Simulation summary

HSE predicts that Ag₂Al₃Cu₂ in P1 has a calculated band gap of 0.0 eV.